Computed values

DFT (PBEsol) run on AuLiCuPSe4 (I-4), under uniaxial strain of +1% in the [001] direction finished: V/N = 21.8 Å^3/atom